Simulation summary

compound & case & theory & remark & removal energy (at the easiest site found, with any ligands taken from the surface) [eV] \\
\hline
clean (2×2) adatom-reconstructed Si(111) surface, with rest atoms, after uptake of 3.9 H atoms/nm² & removal of one surface atom as SiH2(g), 1.53 nm² cell & rev-vdW-DF2//r²SCAN+rVV10 & not checked against measurements; an upper bound & 4.91 \\